Computed values

- trigonal lithium titanium nitride (Li₂TiN₂) (P3̄m1, #164): r2SCAN meta-GGA V/N 9 Å³ per atom
- cubic barium strontium oxide (BaSr₃O₄) (Pm3̄m, #221): QSGW with the vertex vertex-corrected QSGW band gap 5.71 eV, lowest direct QP bandgap (QSGW incl. vertex correction) 5.71 eV
- monoclinic calcium bismuth oxide (CaBi₂O₄) (C2/m, #12), (1 0 0) surface: r2SCAN meta-GGA E_vac − E_VBM 4.8 eV
- orthorhombic zinc aluminum sulfide (ZnAl₄S₇) (Pmn2₁, #31): r2SCAN+rVV10 theoretical density 2.29 g/cm^3, ΔE vs. competing phases 102 meV atom⁻¹, cohesive energy 4.32 eV/atom
- tetragonal cobalt hafnium nitride (CoHf₂N₂) (I4/mmm, #139), neutral N vacancy: r2SCAN meta-GGA M_tot(with vacancy) − M_tot(pristine) 0.92 Bohr magnetons
- monoclinic barium copper hafnium selenide (Ba₂Cu₂HfSe₅) (C2/m, #12): r2SCAN+rVV10 V/N 25 Å³ per atom
- LaMg4Cu2 (P42/mnm), (201) surface: r2SCAN meta-GGA work function φ 3.6 eV
- tetragonal barium ruthenium antimonide (BaRu₂Sb₂) (I4/mmm, #139), (0 0 1) surface: r2SCAN+rVV10 surface energy 0.8 J m-2
- tetragonal Pd-Au-Bi compound Pd₂AuBi (P4/mmm, #123): r2SCAN+rVV10 ΔHf -0.1 eV/atom
- Ti5Ge3 (P63/mcm): r2SCAN meta-GGA computed bandgap energy 0.0 eV [expt.: band gap 0 eV (metallic, no gap)]
- monoclinic Pd-Pt-In compound Pd₆PtIn (C2/m, #12): r2SCAN meta-GGA shear elastic modulus 51 GPa, Young's modulus E 141 GPa
- hexagonal Y-Mn-Ir compound Y₂MnIr₃ (P6₃/mmc, #194): r2SCAN meta-GGA V/N 18 Å³ per atom
- rhombohedral iridium trioxide (IrO₃) (R3̄c, #167), (112̄0) surface: r2SCAN meta-GGA work function φ 6.8 eV
- monoclinic yttrium iridium oxide (Y₂IrO₆) (P2₁/c, #14): r2SCAN meta-GGA theoretical density 6.60 g/cm^3, ΔE vs. competing phases 38 meV atom⁻¹, cohesive energy 6.07 eV/atom
- Na2CuP (Cmcm): derived from HSE06, and from the study of doping limits (r2SCAN+rVV10, against HSE06's band edges) width of the Fermi-level window between the doping limits 2.87 eV
- trigonal zirconium nitride (Zr₆N) (P3̄m1, #164), (0001) surface: r2SCAN meta-GGA (remark: on the first side of (0001), nearest to Zr) r2SCAN H₂O* dissociation barrier 0.02 eV